Computed values

antiferrodistortive strontium titanium oxide, Re-on-Ti substitution, total spin moment of 2 μB in the +1 charge state and 3 μB in the 0 charge state by HSE (remark: depends on the cell's size; may include a distortion of the host itself; such energies were too low in their lab check) → vertical photoionization energy (electron release from charge 0) 1.79 eV, vertical emission energy if radiative (hole capture at charge 0) 1.56 eV, vertical photoionization energy (hole release from charge +1) 3.34 eV
surface reaction AlH_ad → Al_ad + H_ad on the Al termination of Ni₂Al₃(101̄1) by RPBE//rev-vdW-DF2 → activation barrier from the adsorbed reactant 0.53 eV
wurtzite-type ZnO(101̄0), clean surface, etch step (*Br)2(*O)2(*OH)Zn → the surface without it + ZnBr2(g) (ZnBr2 leaving; once the site has reacted with 2 HBr), cell area 1.34 nm² by HSE06-D3(BJ)//r2SCAN+rVV10 (remark: not checked against measurements; it's only for a move to another site) → reaction energy (to the adsorbed products, before desorption) 0.16 eV
β-Si₃N₄(0001) with a NH₂ coverage of 6.0 nm⁻² and a NH coverage of 6.0 nm⁻², etch step (*N)2(*NH)SiF + HF(g) + HF(g) → (*N)(*NH)SiF2 + *NH + HF(g) (HF breaking the Si-N back bond (to *N), with a second HF as the proton's relay), cell area 1.50 nm² by ωB97M-V//r2SCAN+rVV10 with a CCSD(T) cluster correction (remark: not checked against measurements; a proton is already shared or passed in the adsorbed state) → co-adsorption energy of both molecules before reaction (negative if bound) -1.36 eV
reaction Ir(MeCp)(chd)* → Ir(cyclo[C(CH2)CHCHCHCH])(chd)* + H* on Ir(211) precovered with 7.7 NH per nm², 1.82 nm² cell, chd: 1,3-cyclohexadiene by optB88-vdW//rev-vdW-DF2 (remark: the same calculation in rev-vdW-DF2 missed its lab check on clean surfaces' barriers; it binds differently on the clean surface) → energy of the transition state less that on the clean surface, both relative to the gas 2.45 eV
the transition state of the gas-phase silylation Ir(EtCp)(CO)2 + SiH4 → Ir(SiH3)(CO)2 + EtCpH, singlet path, step 2 of 2; EtCpH: 1-ethylcyclopentadiene by ωB97X-D3(BJ) → Ir-C distance (bond that the reaction breaks) 2.11 Å, Ir-C Mayer bond order (bond that the reaction breaks) 1.29, H-Si distance (bond that the reaction breaks) 2.79 Å, H-Si Mayer bond order (bond that the reaction breaks) 0.03, Ir-Si distance (bond that the reaction forms) 2.37 Å, Ir-Si Mayer bond order (bond that the reaction forms) 0.90
corundum (aluminium oxide), Zr-Ge pair (Zr_Al–Ge_Al), charge +1, spin 1/2, about C3 symmetry, nucleus: Al with 6 O at 1.83 to 1.98 Å, 3.41 Å from the atom with the most spin, mean of 3 alike by HSE (remark: this charge is never the stable one; the isotropic part lacks core polarization) → isotropic ²⁷Al hyperfine coupling a 4.24 MHz, axial ²⁷Al hyperfine coupling b (A∥ = a + 2b) 0.62 MHz
rhodium silicide (space group No. 62), C diffusing interstitially, slowest direction, parallel to [010] by r2SCAN+rVV10 + harmonic transition-state theory on rescaled r2SCAN geometries and vibrations (remark: not checked against measurements) → log10 of the diffusivity in m²/s (100 °C) -23.7, log10 of the diffusivity in m²/s (400 °C) -16.0, log10 of the diffusivity in m²/s (800 °C) -12.4, activation energy of diffusion (Arrhenius slope at 400 °C) 1.28 eV, log10 of the diffusion prefactor D0 in m²/s (400 °C) -6.4
titanium monosilicide (space group No. 62), Fe in solid solution, element-rich limits at μi = μi(pure element) or where a vacancy formation energy reaches zero, other compounds neglected by PBEsol on r2SCAN geometries (remark: the same calculation in r2SCAN missed its lab check) → equilibrium activation energy of diffusion by Ti vacancies, from its most stable site (Ti-rich) 8.57 eV, equilibrium activation energy of diffusion by Ti vacancies, from its most stable site (Si-rich) 4.61 eV
the aqueous cleavage of the Si-Cl bond of Si(SiH3)3-Cl (a cluster model of silicon after a halogen's etch) by HF2⁻, 6 further explicit waters, etchant at 1 mol/L, associative path by ωB97M-V/C-PCM//B3LYP-D4 (remark: this method missed its lab check; the change with temperature is unreliable; rough, as its top isn't a saddle) → log10 of the Eyring rate per bond in s⁻¹ (80 °C, 1 mol/L of etchant) 3.5
gaseous SiH(OEt)3, name: triethoxysilane by G0W0@ωB97X-D3(BJ)//ωB97X-D3(BJ) (remark: not checked against measurements) → binding energy of occupied level 16 (counted from the highest, with levels of like energy grouped) 20.5 eV, binding energy of occupied level 17 (counted from the highest, with levels of like energy grouped) 20.9 eV, binding energy of occupied level 18 (counted from the highest, with levels of like energy grouped) 24.2 eV, binding energy of occupied level 19 (counted from the highest, with levels of like energy grouped) 30.9 eV, binding energy of occupied level 20 (counted from the highest, with levels of like energy grouped) 31.7 eV
c-silicon, S-Au pair (S_Si–Au_Si), ground-state configuration in each charge state by DD-r2SCAN (remark: the spin is unsure) → relaxation volume (charge +1, Fermi level at the valence band top) 3.2 Å³, relaxation volume (charge +1, Fermi level at the conduction band bottom) 0.5 Å³, slope of the formation energy with tensile biaxial strain in the (001) plane (charge +1, Fermi level at the valence band top) -25 meV/%, slope of the formation energy with tensile strain under uniaxial stress along [110] (charge +1, Fermi level at the valence band top, minimum over orientations) -42 meV/%, slope of the formation energy with tensile strain under uniaxial stress along [110] (charge +1, Fermi level at the valence band top, maximum over orientations) 18 meV/%
aqueous equilibrium [Zn(H2PO4)2(H2O)3] + H2PO4⁻ ⇌ [Zn(H2PO4)3(H2O)3]⁻, ligand, in any protonation state: phosphate by r2SCAN-D4/SMD//B3LYP-D4 with 12 explicit outer waters (remark: the same calculation in ωB97M-V/SMD missed its lab check; the method's mean absolute error on like measurements is 2.9 log units) → log10 of the binding constant at 25 °C -3.3
nickel disilicide (space group No. 225), added Ge atom, kick-out configuration on an Si site by r2SCAN + defect scattering theory (remark: not checked against measurements; the real crystal may never be dilute in its defects; less reliable, as a host atom has left its site) → residual resistivity in the dilute limit 26.2 μΩ cm per at.%
aqueous TaO(OH)₂-OTaO(OH)₂ + OH⁻ reaction (Ta–O cleavage, Ta₂O₅ cluster model), 4 more waters included explicitly, 1 mol dm⁻³ etchant, proceeds by hydrolysis by r2SCAN-D4/SMD//B3LYP-D4 (remark: this method missed its lab check; the change with temperature is unreliable; the metal has fewer neighbors than in many solids, so may react far more easily than its film; the metal may hold too few waters; ωB97M-V's barriers on metals are below measured ones; forms with a further bridge, which can be much lower, were left out) → log10 of the Eyring rate per bond in s⁻¹ (80 °C, 1 mol/L of etchant) 4.3
amorphous 5:1:6 indium-gallium-zinc oxide, O atom (bonded to 2 In, 1 Ga and 1 Zn; to 1 In, 1 Ga and 1 Zn without the defect; 2.93 Å from the defect) at interstitial H (charge -1; as a hydroxyl; nearest metals Zn at 2.4 Å, In at 2.4 Å, Zn at 2.4 Å, In at 2.5 Å and Zn at 2.9 Å) by r²SCAN (remark: such values missed their lab check; a learned potential made the glass; the structure isn't a minimum in HSE06; it may ionize in a larger cell; metals trap two of the electrons, and in HSE06 such forms are almost never as stable as charge +1) → quadrupole coupling C_Q of ¹⁷O 3.09 MHz, field-gradient asymmetry η 0.71
surface reaction N₂H₄* → NH₂NH* + H* over Mo(321) in the presence of 1.8 adsorbed acac groups per nm², 1.67 nm² cell, acac: acetylacetonate by harmonic transition-state theory on RPBE//rev-vdW-DF2 (remark: the layer has a lower arrangement that the search missed; any barrier to entering the layer is left out) → log10 of the reaction probability per collision from the gas (300 °C, if the layer doesn't block it) -1.5
amorphous SiO₂ surface model (OH coverage = 4.1 nm⁻²), band of the umbrella of CH3 bonded to O (3 modes per cell) at the reacting site after the step O-H* + Si(nPr)(OMe)3 → O-Si(OMe)3* + C3H8, simulation cell of 1.5 nm² by r2SCAN+rVV10 (remark: such values missed their lab check in r2SCAN+rVV10; one small patch, and a learned potential made the glass; the product may have lower forms) → harmonic wavenumber of the band's lowest mode 1469 cm-1, harmonic wavenumber of the band's highest mode 1474 cm-1
splitting of surface-bound HCO into adsorbed CH and one oxygen adatom on the silicon-terminated (110) face of Mo₃Si precovered with 11.1 carbon atoms per square nanometer, A = 1.35 nm² by optB88-vdW//rev-vdW-DF2 (remark: the same calculation in rev-vdW-DF2 missed its lab check on clean surfaces' barriers; the layer has a lower arrangement that the search missed; the surface itself rearranges; counts from the reactant's rearranged layer; may include a further rebuilding of the surface) → energy of the transition state less that on the clean surface, both relative to the gas -0.16 eV
Zn on Ti's site in amorphous Ru50Ti50, mean over sites by RPBE on r2SCAN geometries (remark: not checked against measurements; a learned potential made the glass; only 1 site gave a value) → substitution energy (against bulk Zn and bulk Ti) 0.66 eV
polar Pca2₁ phase of ZrO₂ with 6.25 cat.% Sr and 12.5 cat.% Nb, fully relaxed (zero stress), one Zr₂₆Nb₄Sr₂O₆₄ SQS realization, single ferroelectric domain, Voigt axes 1 ∥ long lattice vector and 3 ∥ P counted from fluorite by r2SCAN+rVV10 → clamped-ion piezoelectric constant e33 0.62 C/m², internal-strain part of the piezoelectric constant e33 -2.08 C/m², clamped-ion elastic constant C33 422 GPa
gaseous ZrCl2, name: zirconium dichloride by G0W0@ωB97X-D3(BJ)//ωB97X-D3(BJ) (remark: not checked against measurements) → binding energy of occupied level 7 (counted from the highest, with levels of like energy grouped) 24.3 eV, binding energy of occupied level 8 (counted from the highest, with levels of like energy grouped) 37.2 eV, binding energy of occupied level 9 (counted from the highest, with levels of like energy grouped) 38.3 eV
a-SiOCN containing 11 at.% H (Si₄₀O₄₀N₁₈C₁₀H₁₄ cell), reaction Si-C + H2S → Si-SH + H-C of one molecule with one Si-C bond, for the bond with the lowest-lying transition state identified by rev-vdW-DF2 on r2SCAN+rVV10 geometries (remark: barely checked against measurements; the glass is a bond-switching model; probably about 0.2 eV too low, to judge by coupled cluster on molecules) → activation barrier (from the molecule's lowest state beside the bond) 1.06 eV
underdense amorphous InGaZnO₄ of density 4.75 g/cm³, O atom (neighbours Zn at 1.98 Å (which has 4 O), Zn at 2.06 Å (5 O), In at 2.10 Å (5 O), In at 2.16 Å (5 O)), defect-free, melt-quenched sample 6, broadened by 1 eV, energy scale aligned to the experimental peak of ZnO by r2SCAN with a full core hole (remark: such values missed their lab check; a learned potential made the glass) → onset of the O K-edge absorption (where the cross-section reaches 0.25 Mb) 531.60 eV, centroid of the O K-edge absorption (over 528 to 548 eV) 538.78 eV, peak energy of the O K-edge absorption (1st of 3 peaks) 533.6 eV, peak energy of the O K-edge absorption (2nd of 3 peaks) 537.2 eV, peak energy of the O K-edge absorption (3rd of 3 peaks) 542.3 eV
amorphous 3:2:1 indium-gallium-zinc oxide, O atom (bonded to 2 In and 1 Ga; 3.50 Å from the defect) at an O vacancy (charge +2; the missing O was bonded to 1 In and 2 Ga; nearest metals In at 2.3 Å, Ga at 2.3 Å, Ga at 2.4 Å, In at 2.9 Å and In at 3.4 Å) by HSE06 on r2SCAN geometries (remark: such values missed their lab check; a learned potential made the glass; includes a lasting rearrangement of the glass) → quadrupole coupling C_Q of ¹⁷O 4.64 MHz
reaction RuOF₄ + CH₃CH(CH₃)OH → RuO(CH₃CH(CH₃)O)F₃ + HF in the gas phase by ωB97M-V//ωB97X-D3(BJ) (remark: this method missed its lab check on transition metals' reaction enthalpies) → reaction enthalpy at 298 K -52.9 kJ/mol, Gibbs energy of reaction at 100 °C and 1 bar -41.6 kJ/mol, Gibbs energy of reaction at 200 °C and 1 bar -38.3 kJ/mol, Gibbs energy of reaction at 300 °C and 1 bar -35.0 kJ/mol, Gibbs energy of reaction at 400 °C and 1 bar -31.8 kJ/mol
elementary step HI(ads) + O(ads) → OH(ads) + I(ads) on Mo/Si-terminated tetragonal MoSi₂(110) by optB88-vdW//rev-vdW-DF2 (remark: not checked against measurements) → reaction energy (each species adsorbed separately) -0.82 eV
amorphous Ga-Zn oxide (Ga:Zn = 1:1), O vacancy (charge +1; the missing O was bonded to 1 Ga and 2 Zn; nearest metals Zn at 1.6 Å, Zn at 2.0 Å, Ga at 2.8 Å, Ga at 3.2 Å and Ga at 3.4 Å) by HSE (remark: not checked against measurements; a learned potential made the glass) → energy relative to the mean of the two neighbouring charge states (positive if this form is never stable) 1.18 eV
S in place of one Ta atom 3.3 Å below the N-terminated ε-TaN(10-11) surface by r2SCAN+rVV10 on rescaled rev-vdW-DF2 geometries (remark: the same calculation in rev-vdW-DF2 missed its lab check on pure metals) → substitution energy (S taken from gaseous H2S minus H2, Ta returned to solid Ta) 5.55 eV
hexagonal lanthanum(III) oxide, Cu-on-La substitution, q = +2, S = 1, approximate C1 symmetry by PBEsol on HSE06 geometries (remark: a lower, rearranged state exists) → net spin on all the Cu atoms 0.02 electrons, net spin on all the La atoms -0.01 electrons, net spin on all the O atoms 1.99 electrons
Al2SbAs (space group P-4m2), Sn on Al's site, an ordered alloy by HSE06 + a hydrogenic model with r2SCAN's band mass (remark: spin-orbit coupling matters here, and is left out; this method missed its lab check) → transition level above valence band (+1/0) 1.32 eV, transition level below conduction band (+1/0) 0.02 eV
hexagonal gallium(III) nitride, Ca-B pair (Ca_Ga–B_Ga), charge 0, spin 1/2, about Cs symmetry, nucleus: Ca with 4 N at 2.22 to 2.29 Å, part of the defect, 3.14 Å from the atom with the most spin by PBEsol on HSE06 geometries → quadrupole coupling eQVzz/h of ⁴³Ca -1.69 MHz, net spin on the atom (in its Voronoi cell) 0.001 electrons